Computed values

formula	system	theory	remark	result
amorphous ternary oxide containing gallium and zinc in a mole ratio of 5 to 1	Ga atom (bonded to 4 O; 2.85 Å from the defect) at an O vacancy (charge +2; the missing O was bonded to 3 Ga; nearest metals Ga at 2.6 Å, Ga at 2.7 Å, Ga at 2.8 Å, Ga at 3.0 Å and Ga at 3.4 Å)	LAK on r2SCAN geometries	such values missed their lab check; a learned potential made the glass; the sign means little, as η is near 1	NQCC C_Q for Ga-71 20.7 MHz
glassy Ga2O3	Ga atom (bonded to 4 O; 3.77 Å from the defect) at an O vacancy holding one H (charge -1; as H on metal; the missing O was bonded to 3 Ga; nearest metals Ga at 1.4 Å, Ga at 1.7 Å, Ga at 2.1 Å, Ga at 3.1 Å and Ga at 3.5 Å)	DFT (r2SCAN)	such values missed their lab check; a learned potential made the glass; metals trap two of the electrons	NQCC C_Q for Ga-71 -20.0 MHz; ηQ 0.11